First-principles data

## CrMnSbF₆ (C2/c)
HSE06 results
electronic part of the relative permittivity (εel): 2.61
optical index n: 1.62
birefringence Δn: 0.087
sub-gap reflectivity R: 0.055
electronic polarizability αe: 12.2 Å³ per formula unit

## goethite (iron oxyhydroxide)
r2SCAN+U and HSE06 results
electronic part of the relative permittivity (εel): 4.58
ionic dielectric constant: 8.39
optical index n: 2.14
birefringence Δn: 0.066
sub-gap reflectivity R: 0.132
electronic polarizability αe: 4.53 Å³ per formula unit
experimental value: refractive index 2.39 (goethite (α), at 589 nm, anisotropic crystal), size of the birefringence 0.14 (goethite, at 589 nm)

## Ga₃In₂P₃S₃ (Pmm2)
r2SCAN results
electronic part of the relative permittivity (εel): 7.24
ionic dielectric constant: 5.73
optical index n: 2.69
birefringence Δn: 0.038
sub-gap reflectivity R: 0.210
electronic polarizability αe: 41.1 Å³ per formula unit

## Ta4Ir5Sb5 (I-4)
r2SCAN results
electronic part of the relative permittivity (εel): 16.1
ionic dielectric constant: 6.07
optical index n: 4.01
birefringence Δn: 0.026
sub-gap reflectivity R: 0.361
electronic polarizability αe: 58.7 Å³ per formula unit